DFT results

With DFT (r2SCAN), we obtain for Cu diffusing interstitially in WSi2 (tungsten disilicide) in I4/mmm (remark: not checked against measurements) a barrier to migration parallel to the (001) plane of 3.18 eV and an upper bound on the migration barrier for three-dimensional diffusion of 4.04 eV.
Calculations on GaMe3 adsorbed on α-cristobalite SiO2(101) with 4.9 Si-CH3 per nm² (adsorbed as the whole molecule, 0.61 per square nanometre) with RPBE-D3//r2SCAN+rVV10 (remark: not checked against measurements) yield an adsorption energy E_ads (negative = exothermic) of -0.46 eV.
With optB88-vdW//rev-vdW-DF2, we obtain for SiH/t-MoSi2(112), Si-terminated surface (1.24 nm² of surface per periodic cell) (remark: not checked against measurements) an E_f per adsorbate at 0.8 nm⁻² (average, referenced to SiH4(g) and H2(g)) of -0.14 eV, an E_f per adsorbate at 7.3 nm⁻² (average, referenced to SiH4(g) and H2(g)) of -0.20 eV and an E_f per adsorbate at 9.7 nm⁻² (average, referenced to SiH4(g) and H2(g)) of -0.13 eV.
With RPBE//rev-vdW-DF2, we obtain for the reaction CH2CC* + O* → CHCC* + OH* on the W(110) surface an activation energy relative to the separately adsorbed reactants of 1.83 eV.
With r2SCAN+rVV10, we obtain for perovskite SrTiO3:Mg (1 Mg_Sr per 8 f.u.) (stress-free, space group Amm2) (remark: not checked against measurements) an effective co-ordination number of magnesium of 5, a largest magnesium shift from the ideal position of 0.99 Å, a mean distance between titanium and its coordinating neighbours of 1.937 Å, a shortest nearest-neighbour bond length at Ti sites of 1.833 Å, an effective co-ordination number of titanium of 5.5 and a largest titanium shift from the ideal position of 0.21 Å.
Calculations on tetragonal P42/nmc ZrO2 with Gd substituting 6.25% of the cation sites and charge-compensating vacancies on 1.56% of the O sites (epitaxially strained to the (001) plane of the polar phase at -1% biaxial strain, in its own lowest-energy orientation, single Zr30Gd2O63 SQS) with r2SCAN+rVV10 yield a mean q_B(Gd) of 2.22 e, a mean q_B(Zr) of 2.69 e and a mean q_B(O) of -1.35 e.
Calculations on the Va_C–H_i center in 4H-silicon carbide (4H polytype, charge 0, spin 1/2, on the quasi-cubic site of C, about Cs symmetry, nucleus: Si with 4 C at 1.88 to 1.90 Å, 3.14 Å from the atom with the most spin) with r2SCAN on HSE06 geometries yield a Voronoi spin population of the atom of 0.005 electrons.
With ωB97M-V//ωB97X-D3(BJ), we obtain for the gas-phase dissociation GaCl2(OH2)⁻ (in loosely held pieces) → GaCl2⁻ + H2O (remark: not checked against measurements) a reaction energy for dissociation at 0 K of 0.48 eV.
Calculations on one CO2 molecule in a-C:H with 36 at.% H (modeled as C96H54) (lowest-energy solute site in one amorphous cell, centred 2.69 Å from the nearest atom of the solute-free host, minimum solute–host separation r(O–H) = 2.46 Å) with rev-vdW-DF2 on r2SCAN+rVV10 geometries (remark: not checked against measurements; the glass is a bond-switching model; for the intact gas, which may also react with the glass) yield an incorporation energy E_inc (free-gas reference, negative means bound) of -0.41 eV.
With RPBE//rev-vdW-DF2, we obtain for BI_ads → B_ads + I_ads on the (110) surface of molybdenum (remark: not checked against measurements) a reaction energy relative to isolated adsorbed species, without coadsorbate interactions of -0.85 eV.
With LC-ωPBE-D3(BJ)/SMD//B3LYP-D4, we obtain for the aqueous cleavage of the Si-F bond of Si(OSiH3)(OH)2-F (a cluster model of fluorinated SiO2) by water (associative pathway in pure water, 3 extra explicit H2O) (remark: this method missed its lab check) a product-complex free energy at 25 °C, referenced to the free reactants of 25.3 kJ/mol.
With r2SCAN+rVV10, we obtain for a Hf atom (in Cl3Hf; bonded to 3 Cl, and to 3 O of the surface) of the adsorbed product of the step O-H* + HfCl4 → O-HfCl3* + HCl on (-111)-oriented monoclinic ZrO2 after surface hydroxylation (4.5 × 10¹⁴ OH/cm² in bridging sites) (θ = 0.75 nm⁻²) (remark: the product may have lower forms) a smallest bonded Hf–Cl distance of 2.38 Å, a longest Hf-Cl bond distance of 2.63 Å, a shortest Hf–O bond length to the surface of 2.00 Å, a maximum Hf–O bond distance to the substrate of 2.13 Å and a height relative to the topmost heavy atom of the surface before adsorption of 0.8 Å.
With scalar-relativistic r2SCAN, we obtain for the He–Tl pair (neutral atoms, isolated) (spin treatment: unrestricted, state: lowest found) a ⟨S^2⟩ at 0.1 Å separation of 3.75, a ⟨S^2⟩ at 0.125 Å separation of 3.75, a ⟨S^2⟩ at 0.15 Å separation of 3.75, a ⟨S^2⟩ at 0.2 Å separation of 3.75, a ⟨S^2⟩ at 0.25 Å separation of 3.75 and a ⟨S^2⟩ at 0.3 Å separation of 3.75.
With DFT (r2SCAN), we obtain for the B_Si–Va_N center in β-silicon nitride (charge q = +2, host site N (CN 3, d(N–Si) = 1.73 Å)) (remark: such values missed their lab check) a N 1s binding energy shift relative to defect-free bulk in the initial-state approximation (single atom 3.9 Å from the defect centre) of 1.85 eV.
Calculations on interstitial O in cubic Y2O3 in Ia-3 (charge -1, spin 1/2, about C1 symmetry, nucleus: Y with 6 O at 2.24 to 2.30 Å, 4.21 Å from the atom with the most spin) with hybrid DFT (HSE06) (remark: this charge is never the stable one; the isotropic part lacks core polarization) yield a ⁸⁹Y isotropic hyperfine coupling constant of -3.33 MHz and an anisotropic ⁸⁹Y hyperfine parameter b (A∥ = a + 2b) of -1.34 MHz.
Calculations on an O atom (neighbours Ga at 1.90 Å (which has 4 O), Ga at 1.90 Å (4 O), Zn at 2.09 Å (4 O), Zn at 2.20 Å (5 O); 2.72 Å from the defect) at an O vacancy (charge +2; the missing O was bonded to 1 Ga and 3 Zn; nearest metals Zn at 2.1 Å, Zn at 2.6 Å, Zn at 2.7 Å, Ga at 2.9 Å and In at 3.5 Å) in InGaZnO4 in the amorphous phase with LAK ΔSCF on r2SCAN geometries (remark: not checked against measurements; a learned potential made the glass; without the cell's charged background, about 0.2 eV higher per unit of positive charge) yield an O 1s XPS binding energy shift vs. the mean over O atoms in the defect-free film of 0.30 eV.